DFT results

Calculations on Ga2SiS5 (space group #3) with r2SCAN+rVV10 yield a theoretical electronic band gap of 2.33 eV.
Calculations on MnTiTe2 (space group P4/mmm) with r2SCAN+rVV10 yield an E_f of -0.55 eV per atom.
Calculations on BaVO3 (space group Pm-3m) with r2SCAN+DMFT on the frontier bands at 600 K yield an instantaneous on-site magnetic moment along a single axis from dynamical mean-field theory applied to the frontier bands of 1.01 μB.
Calculations on FeMn3TiSc (space group #12) with DFT-r2SCAN yield a shear modulus G of 72 GPa and a tensile modulus of 168 GPa.